Computed values

the N₂H₄* → NH₂NH* + H* step on the (211) facet of Ir precovered with 1.6 hfac per nm² (1.82 nm² cell, hfac: hexafluoroacetylacetonate) was studied in harmonic transition-state theory on rev-vdW-DF2 (remark: this method missed its lab check on clean surfaces' barriers; any barrier to entering the layer is left out), where its log10 γ (reaction probability per gas-phase collision with the surface, no blocking by the layer, 300 °C) equals 0.0.

the dissociation of adsorbed MoOF₄ into adsorbed MoOF₃ and F on F-precovered Mo(110) (10.7 F atoms per nm²) (supercell area of 1.12 nm²) was studied in harmonic transition-state theory on r2SCAN+rVV10//rev-vdW-DF2 (remark: the same calculation in rev-vdW-DF2 missed its lab check on clean surfaces' barriers; the layer has a lower arrangement that the search missed; the layer rearranges into a higher form than its reference, and a lower one may exist; may be too fast, as any rise to the separated fragments isn't counted), where its log10 γ (reaction probability per gas-phase collision with the surface, no blocking by the layer, 300 °C) equals 0.0.

Within harmonic transition-state theory on r2SCAN+rVV10//rev-vdW-DF2, the reaction Al(N(CH3)2)3* → Al(N(CH3)2)2* + N(CH3)2* on Al-terminated θ-CuAl2(001) precovered with 2.2 dmap per nm² (1.83 nm² cell, dmap: 1-dimethylamino-2-propoxide) (remark: the same calculation in rev-vdW-DF2 missed its lab check on clean surfaces' barriers; the surface itself rearranges; the layer rearranges into a higher form than its reference, and a lower one may exist; any barrier to entering the layer is left out; may be too fast, as any rise to the separated fragments isn't counted) is found to have a log10 γ (reaction probability per gas-phase collision with the surface, no blocking by the layer, 300 °C) of -9.0.

Within harmonic transition-state theory on optB88-vdW//rev-vdW-DF2, NH₃* → NH₂* + H* on Ru(10-15) with 2.4 nm⁻² of preadsorbed N,N'-dimethylacetamidinate (1.69 nm² cell, Me-amd: N,N'-dimethylacetamidinate) (remark: the same calculation in rev-vdW-DF2 missed its lab check on clean surfaces' barriers; any barrier to entering the layer is left out) is found to have a log10 γ (reaction probability per gas-phase collision with the surface, no blocking by the layer, 300 °C) of -3.7.

surface SiH₃N(CH₃)₂ splitting into N(CH₃)₂ and SiH₃, all adsorbed, on Co/Si-terminated CoSi(100) precovered with 1.3 iPr-amd per nm² (1.56 nm² cell, iPr-amd: N,N'-diisopropylacetamidinate) was studied in harmonic transition-state theory on optB88-vdW//rev-vdW-DF2 (remark: the same calculation in rev-vdW-DF2 missed its lab check on clean surfaces' barriers; the program warned about an electronic state; only an estimate, as no saddle converged; may be too fast, as any rise to the separated fragments isn't counted), where its log10 γ (reaction probability per gas-phase collision with the surface, no blocking by the layer, 300 °C) equals -5.4.

the reaction CH3OH* → CH2OH* + H* on Rh(211) precovered with 9.4 CO per nm² (1.07 nm² cell) was studied in harmonic transition-state theory on optB88-vdW//rev-vdW-DF2 (remark: the same calculation in rev-vdW-DF2 missed its lab check on clean surfaces' barriers; the barrier may be far too high, as the path may not begin at the reactant's lowest pose; any barrier to entering the layer is left out), where its log10 γ (reaction probability per gas-phase collision with the surface, no blocking by the layer, 300 °C) equals -5.8.

Within harmonic transition-state theory on optB88-vdW//rev-vdW-DF2, the reaction Ti(CH3CH(CH3)O)4* → Ti(CH3CH(CH3)O)3(CH3C(CH3)O)* + H* on Si-terminated C54-TiSi2(111) precovered with 17.6 Ti per nm² (1.82 nm² cell) (remark: the same calculation in rev-vdW-DF2 missed its lab check on clean surfaces' barriers; the surface itself rearranges; only an estimate, as no saddle converged; may be too fast, as any rise to the separated fragments isn't counted) is found to have a common logarithm of the reaction probability per molecule striking the surface from the gas at 300 °C of 0.0.

the reaction Al(CH3)2Cl* → Al(CH3)Cl* + CH3* on Al-terminated Al3Ta(110) precovered with 15.1 F per nm² (1.4 nm² cell) was studied in harmonic transition-state theory on rev-vdW-DF2 (remark: this method missed its lab check on clean surfaces' barriers; the layer has a lower arrangement that the search missed; the saddle has no imaginary mode on a rigid slab; the surface itself rearranges; counts from the reactant's rearranged layer; the search may have missed a lower arrangement of the layer; may include a further rebuilding of the surface; any barrier to entering the layer is left out; may be too fast, as any rise to the separated fragments isn't counted), where its log10 γ (reaction probability per gas-phase collision with the surface, no blocking by the layer, 300 °C) equals -8.8.

Within harmonic transition-state theory on RPBE//rev-vdW-DF2, Ni(CH₂CHCH₂)₂* → Ni(CH₂CHCH₂)(CH₂CHCH)* + H* on Ni/Si-terminated NiSi(111) with 5.2 preadsorbed CH₃ per nm² (supercell area of 1.16 nm²) (remark: the surface itself rearranges; the layer rearranges into a higher form than its reference, and a lower one may exist; may be too fast, as any rise to the separated fragments isn't counted) is found to have a log10 γ (reaction probability per gas-phase collision with the surface, no blocking by the layer, 300 °C) of -36.6.

Within harmonic transition-state theory on optB88-vdW//rev-vdW-DF2, the SiHCl₂–Cl bond-breaking step SiHCl₃* → SiHCl₂* + Cl* on Si-terminated NbSi₂(10-12) with 7.8 CH₃ nm⁻² preadsorbed (supercell area of 1.53 nm²) (remark: the same calculation in rev-vdW-DF2 missed its lab check on clean surfaces' barriers; the barrier may be too high, as the path starts above the reactants' lowest state; the surface itself rearranges; the layer rearranges into a higher form than its reference, and a lower one may exist; may include a further rebuilding of the surface; the barrier may be too low, as DFT didn't follow the whole path) is found to have a log10 γ (reaction probability per gas-phase collision with the surface, no blocking by the layer, 300 °C) of -21.7.

the reaction SiH4* → SiH3* + H* on Si-terminated tetragonal WSi2(112) precovered with 8.0 Cl per nm² (1.24 nm² cell) was studied in harmonic transition-state theory on rev-vdW-DF2 (remark: this method missed its lab check on clean surfaces' barriers; the layer has a lower arrangement that the search missed; the surface itself rearranges; counts from the reactant's rearranged layer; may include a further rebuilding of the surface), where its log10 γ (reaction probability per gas-phase collision with the surface, no blocking by the layer, 300 °C) equals -15.4.

the SiHI₂–H bond-breaking step SiH₂I₂* → SiHI₂* + H* on Si-terminated NiSi₂(111) with 5.2 CH₂CHCH₂ nm⁻² preadsorbed (supercell area of 1.15 nm²) was studied in harmonic transition-state theory on rev-vdW-DF2 (remark: this method missed its lab check on clean surfaces' barriers; the layer has a lower arrangement that the search missed; the surface itself rearranges; the search may have missed a lower arrangement of the layer; the barrier may be too low, as DFT didn't follow the whole path), where its log10 γ (reaction probability per gas-phase collision with the surface, no blocking by the layer, 300 °C) equals -9.5.